| Formula | Space group | System | Functional | Remark | Result |
|---|---|---|---|---|---|
| cubic scandium oxide | Ia-3, cubic | point defect Ta_Sc, on the 24d site with 6 O neighbours at a mean 2.12 Å | r2SCAN | this charge state isn't settled | distance from the Ta atom to its nearest neighbour, O (charge -2) 2.03 Å; displacement of the Ta atom from the lattice site (charge -2) 0.49 Å |
| amorphous InGaZnO4 with 6.9 OH per nm² | - | band of the O-H stretch of weakly hydrogen-bonded OH bonded to Ga (one mode per cell) at the reacting site before the step O-SiH2(NHtBu)* + H2O → O-SiH2(OH)* + tBuNH2 (earlier: SiH2(NHtBu)2 binds at O-H and loses NHtBu as tBuNH2), 1.2 nm² cell | PBEsol | not checked against measurements; one small patch, and a learned potential made the glass | infrared intensity (per cell, field normal to the surface) 26 km/mol |
| wurtzite GaN co-doped with Ca (8.33% of cation sites) and Si (8.33% of cation sites) | - | (0001) film at -2% biaxial strain, one quasi-random Ga40Ca4Si4N48 cell, uniform polarization reversal through the layered hexagonal structure | r2SCAN+rVV10 | - | mean travel of the anions relative to the cations 1.356 Å; effective charge of an anion over its travel -2.91 e |
| amorphous In-Zn-O with In:Zn = 2:1 | - | O atom (bonded to 1 In and 3 Zn; to 2 In and 3 Zn without the defect; 3.33 Å from the defect) at an O vacancy holding two H (charge 0; as two H on metals; the missing O was bonded to 2 In and 2 Zn; nearest metals Zn at 2.1 Å, In at 2.3 Å, In at 2.5 Å, In at 3.0 Å and Zn at 3.3 Å) | r2SCAN | such values missed their lab check; a learned potential made the glass; includes a lasting rearrangement of the glass | quadrupole coupling C_Q of ¹⁷O 2.08 MHz; field-gradient asymmetry η 0.48 |
| an adlayer of NO on Al-terminated NiAl(100) | - | 1.0 nm² cell | r2SCAN+rVV10//rev-vdW-DF2 | not checked against measurements; at best metastable in rev-vdW-DF2; may be too high, as it was run without spin | mean adsorption energy per adsorbate (negative if bound) (4.0 per nm²) -3.99 eV; mean adsorption energy per adsorbate (negative if bound) (8.0 per nm²) -4.00 eV |
| otherwise H-covered Si(110) | - | band of the Si-H stretch of SiH bonded to three Si (4 modes per cell) at the reacting site after the step SiCl4(g) → SiCl3* + Cl* (at two bonded surface atoms (bare Si and bare Si)), 1.3 nm² cell | r2SCAN+rVV10 | the product may have lower forms | harmonic wavenumber (intensity-weighted mean) 2192 cm-1; anharmonic wavenumber (Morse estimate) 2114 cm-1; harmonic wavenumber with D in place of H 1576 cm-1 |
| elementary step SiCl4* → SiCl3* + Cl* on RuSi(110) (CsCl structure, Ru/Si termination) precovered with 14.4 Si nm⁻² | - | 0.97 nm² cell | harmonic transition-state theory on RPBE//rev-vdW-DF2 | DFT didn't follow the whole path | log10 of the reaction probability per collision from the gas (300 °C) -15.6 |
| bare Cu(100) surface | - | ordered monolayer of the phosphonic acid C12H24F3O3P (R-PO(OH)2 → RPO3H* + ½ H2, R = 12,12,12-trifluorododecyl), 3.16 molecules per nm², 1 per cell | rev-vdW-DF2 | this kind of calculation missed its lab check; such tilts were far too large | tilt of the tails from the surface normal 55 degrees |
| SiOₓ glass (x = 1.5, simulated as Si44O66) | - | reaction Si-O + H2 → Si-H + H-O of one molecule with one Si-O bond, mean over 3 typical bonds | PBE0-D3(BJ) on r2SCAN+rVV10 geometries | barely checked against measurements; the glass is a bond-switching model; probably about 0.2 eV too low, to judge by coupled cluster on molecules; at some sites the attacked bond doesn't fully break; at some sites a higher saddle may lie on the way | transition-state energy (relative to the free gas and the empty glass) 2.59 eV; activation barrier (from the molecule's lowest state beside the bond) 2.58 eV |
| hydroxylated wurtzite ZnO(0001) slab carrying 5.6 bridging OH groups per square nanometer | - | band of the Zn-O stretch of OH bonded to Mo and Zn (one mode per cell) at the reacting site after the step O-H* + MoO2Cl2 → O-MoO2Cl* + HCl, 1.1 nm² cell | PBEsol | the slab has an unscreened polarization field; the product may have lower forms | mean length of the stretching bonds 2.068 Å |
| amorphous Ga-Zn oxide (Ga:Zn = 5:1) | - | O atom (bonded to 2 Ga and 1 Zn at 1.79 to 2.00 Å), defect-free, quenched sample 8 | HSE06 on r2SCAN geometries | such values missed their lab check; a learned potential made the glass | quadrupole coupling C_Q of ¹⁷O 5.83 MHz |
| ordered Hf0.5Zr0.5O2 | Pc, monoclinic | F_O-H_i complex, on the O site with 1 Hf + 2 Zr neighbours at a mean 2.11 Å, net spin 1 μB at charge +1 and 0 μB at charge 0, in a metastable form at charge +1 | r2SCAN + one-dimensional multiphonon theory with HSE06 coupling | one charge is never the lowest (negative U); other routes probably dominate; depends on where the coupling is taken; such values missed their lab check badly, and real capture can be far faster | direct multiphonon capture cross-section at 300 K (electron capture at charge +1) 2.1e-17 cm² |